r2SCAN predicts that ZrNiGeAs (P4/nmm) has a formation energy per atom of -0.74 eV atom⁻¹. r²SCAN+rVV10 predicts that BaPbMgTe3 (P21/m) has a formation energy per atom of -1.16 eV atom⁻¹. r2SCAN gives Zr2FeRh (Fm-3m) a formation energy per atom of -0.44 eV atom⁻¹. r2SCAN predicts that Ta3ZnN (Cmcm) has a formation energy per atom of -0.62 eV atom⁻¹. r2SCAN gives BaCoP (P2_1/c) a formation energy per atom of -0.75 eV atom⁻¹. r²SCAN+rVV10 predicts that C20H18O2 (P-1) has a formation energy per atom of -0.09 eV atom⁻¹. r²SCAN+rVV10 predicts that HfSbSe4 (C2/m) has a formation energy per atom of -0.85 eV atom⁻¹. r2SCAN gives CaC2-type lutetium dicarbide a formation energy per atom of -0.31 eV atom⁻¹. Experimentally, LuC2 (I4/mmm) has a formation enthalpy of -117 kJ/mol (298 K). r²SCAN+rVV10 predicts that BaCu2Sb4 (Fddd) has a formation energy per atom of -0.30 eV atom⁻¹. r2SCAN predicts that ScCoZn (Imma) has a formation energy per atom of -0.29 eV atom⁻¹. r²SCAN+rVV10 predicts that TiTaTe4 (P2/m) has a formation energy per atom of -0.60 eV atom⁻¹. r²SCAN+rVV10 gives Cs2LiGdBr6 (Fm-3m) a formation energy per atom of -2.08 eV atom⁻¹. r2SCAN gives CoNi6Pt5 (Immm) a formation energy per atom of -0.10 eV atom⁻¹. r²SCAN+U predicts that NiCo(TeO3)2 (C2) has a formation energy per atom of -1.20 eV atom⁻¹. r2SCAN predicts that Mg4ZnGa (R-3m) has a formation energy per atom of -0.03 eV atom⁻¹. r2SCAN predicts that Ba2Sr2Zn3Si5 (P-6m2) has a formation energy per atom of -0.48 eV atom⁻¹. r2SCAN predicts that ErCu4Cd (F-43m) has a formation energy per atom of -0.28 eV atom⁻¹. r2SCAN predicts that Hf3SiC (Cmcm) has a formation energy per atom of -0.87 eV atom⁻¹. r2SCAN predicts that LaMnIrSi2 (I-4m2) has a formation energy per atom of -0.90 eV atom⁻¹. r²SCAN+U+rVV10 predicts that Tl3VBr6 (P2_1/c) has a formation energy per atom of -0.98 eV atom⁻¹. r2SCAN predicts that FeIr4CuGa2 (P4/mmm) has a formation energy per atom of -0.28 eV atom⁻¹. r2SCAN predicts that Zr3Pd12Ag (P4/mmm) has a formation energy per atom of -0.67 eV atom⁻¹. r2SCAN predicts that Sc3CSe2 (Immm) has a formation energy per atom of -1.50 eV atom⁻¹. r2SCAN predicts that Ni7GaBi2As2 (I4/mmm) has a formation energy per atom of -0.16 eV atom⁻¹. r²SCAN+U gives Li2SrUCl8 (Cmmm) a formation energy per atom of -2.22 eV atom⁻¹. r2SCAN gives Fr2CmO3 (Cmc2_1) a formation energy per atom of -2.10 eV atom⁻¹. r²SCAN+rVV10 gives C10H7ClN4 (P-1) a formation energy per atom of 0.05 eV atom⁻¹. r2SCAN gives Na2ZnSe2 (Ibam) a formation energy per atom of -1.11 eV atom⁻¹. r2SCAN predicts that Ti3Ta3Sb2 (R32) has a formation energy per atom of -0.29 eV atom⁻¹. r2SCAN predicts that Sr3La2Ge4 (P2_1/c) has a formation energy per atom of -0.86 eV atom⁻¹. r2SCAN predicts that La2AuZn2 (C2/m) has a formation energy per atom of -0.54 eV atom⁻¹. r2SCAN predicts that Mg3PdIn3 (P6_3/mmc) has a formation energy per atom of -0.26 eV atom⁻¹.